Simulation summary

compound  symmetry  system  functional  remark  result
bare Cu(111) versus methylated amorphous SiO2 (a model of SiOCH), with 2.8 Si-CH3 and 1.4 OH per nm²  -  initial uptake of Si2Cl6 after the inhibitor (dimethylamino)trimethylsilane (100 Pa; a layer with a one-molecule gap in each cell wherever it stays, which leaves SiOCH with none), precursor at 10 Pa  transition-state theory on optB88-vdW//r²SCAN+rVV10 (no better than guessing on published processes)  r2SCAN+rVV10 missed its lab check on sticking probabilities; first steps on ideal surfaces, not a film's selectivity; one patch of a glass that a learned potential made; the limits are for a further step that takes 1 s or no time; the slab may have a lower form; this approach missed its lab check on selectivity; uptake on Cu(111) may be too low  lower limit of log10 r_uptake(Cu(111)) − log10 r_uptake(SiOCH) at 550 °C -0.7; maximum log10 ratio of uptake rates, Cu(111) over SiOCH, at 550 °C (upper bound) 1.5
monoclinic HfO2  -  P_Hf, charge 0, spin 1/2, about C1 symmetry, nucleus: O with 3 Hf at 2.08 to 2.14 Å, 2.8 Å from the atom with the most spin  DFT-HSE06  this charge is never the stable one  atomic p spin population ρ_p (PAW sphere) 0.032 electrons
SiO2/GaN structure with polar interfaces  -  Si atom (bonded to 4 O at 1.59 to 1.83 Å; 3.2 Å from the defect's centre; 3.9 Å into the amorphous SiO2 from the interface at the Ga face (0001) of GaN) at an O vacancy (charge +2; 3.6 Å into the amorphous SiO2 from the interface at the Ga face (0001) of GaN) in a stack  PBEsol ΔSCF on HSE06 geometries  atoms' shifts narrowly missed their lab check; one small model of the interface; atoms move off their sites; the frozen core made Si's shifts 12% too large in test molecules  Si 2p chemical shift from the average binding energy in the bulk-like region of the amorphous SiO2 in the absence of the defect 1.92 eV; initial-state contribution to the Si 2p core-level shift relative to the mean line position inside defect-free amorphous SiO2 2.13 eV; final-state contribution to the Si 2p core-level shift relative to the mean line inside defect-free amorphous SiO2 -0.21 eV
Y-substituted polar orthorhombic Hf0.5Zr0.5O2 with Y on 12.5% of cation sites and 3.12% of the O sites vacant to compensate it  -  film orientation (111), -2% biaxial strain, Hf14Zr14Y4O62 simulation cell, one quasi-random structure  r²SCAN+rVV10  -  effective coordination number (ECN) of O 3.4; average bond distance of O to its bonded neighbors 2.135 Å
O vacancy near the o-Hf0.5Zr0.5O2(100)/a-SiO2 interface  -  interface 1, 4.5 Å deep in orthorhombic Hf0.5Zr0.5O2, 2 bonds to Hf and 1 to Zr  DFT-HSE06  one site in one model; this method missed its lab check  defect level (+1/0) above E_V of a-SiO2 4.83 eV; (+1/0) charge transition level below the CBM of amorphous SiO2 2.65 eV
extra H2O (molecular or dissociated to form two hydroxyls) in amorphous In2O3  -  at a site beside a void where it rests at charge 0 as two hydroxyls, with O bonded to In at 2.14 Å, In at 2.21 Å, In at 2.64 Å, and O bonded to In at 2.25 Å, In at 2.29 Å, In at 2.30 Å  DFT-HSE06  a learned potential made the glass; not checked against measurements, and a related check on crystals missed; one site in one model; includes a lasting rearrangement of the glass  total energy of the two-hydroxyl configuration minus that of the molecular configuration -0.85 eV
diamond cubic Si  -  Fe_i-Al_Si complex, charge +1, spin 2, about Cs symmetry, nucleus: Si with 4 Si at 2.34 to 2.36 Å, 4.81 Å from the atom with the most spin, mean of 2 alike  PBEsol on HSE06 geometries  -  spin density integrated over the atom's Voronoi cell 0.033 electrons
isolated neutral Ne–Kr diatomic system  -  lowest state found, referenced to the free atoms  scalar-relativistic PBE0  the same calculation in r2SCAN missed its lab check on noble gases' repulsion below 80 eV  V(r = 1.6 Å) 8.874 eV; V(r = 1.8 Å) 4.447 eV; V(r = 2 Å) 2.162 eV; V(r = 2.2 Å) 1.026 eV; V(r = 2.4 Å) 0.474 eV; V(r = 2.6 Å) 0.212 eV
amorphous TiO2 with 4.1 OH per nm²  -  reaction O-H* + Ru(tmm)(CO)3 → O-Ru(CO)3(tmm·H)* (Ru(tmm)(CO)3 = tricarbonyl(trimethylenemethane)ruthenium) at a full inhibitor layer of acetylacetone (enol) (bound by Hacac + OH* → C5H7O2* + H2O; 2.0 per nm²), less one molecule per cell,, 1.46 nm² cell, gas at 10 Pa  transition-state theory on rev-vdW-DF2//r²SCAN+rVV10  not checked against measurements; one patch of a glass that a learned potential made; the product can fall back, so it assumes a further step that takes 1 s; with estimated vibrations  log10(r_net / s⁻¹) per site at 150 °C, competing reactions neglected -11.5; log10(r_net / s⁻¹) per site at 250 °C, competing reactions neglected -12.0; log10(r_net / s⁻¹) per site at 350 °C, competing reactions neglected -12.3
InGaZnO4 (indium gallium zinc oxide)  No. 10  S_O, Ga and Zn ordered in rows, charge +3, spin 1/2, on the O site with 3 In and 1 Zn at a mean 2.12 Å, about C1 symmetry, nucleus: In with 6 O at 2.13 to 2.23 Å, 3.42 Å from the atom with the most spin  r²SCAN on HSE06 geometries  this charge is never the stable one  NQCC of ¹¹⁵In 157 MHz; spin density integrated over the atom's Voronoi cell -0.003 electrons
the reaction COOH* → COH* + O* on Ru(10-11)  -  -  rev-vdW-DF2  not checked against measurements  energy change of the surface reaction, each species adsorbed on its own -1.01 eV
gaseous Fe(C4H6)(CO)2  -  name: (butadiene)dicarbonyliron  PBE0-D3(BJ)//ωB97X-D3(BJ)  a ground state's spin is unsure  ΔE_elec(singlet − triplet) 0.18 eV